{"compound": "amorphous SiO2 dried to 1.4 free OH per nm², with strained Si atoms exposed", "system": "Ge2H6 adsorbed, supercell area of 1.45 nm²", "method": "transition-state theory on rev-vdW-DF2//r2SCAN+rVV10", "remark": "not checked against measurements; one patch of a glass that a learned potential made; the slab has a lower form", "Arrhenius desorption activation energy of the intact molecule at 250 °C [eV]": 0.36, "log10 of the molecular desorption rate constant in s⁻¹ at 150 °C": 11.7, "log10 of the molecular desorption rate constant in s⁻¹ at 250 °C": 12.5, "log10 of the molecular desorption rate constant in s⁻¹ at 350 °C": 13.0}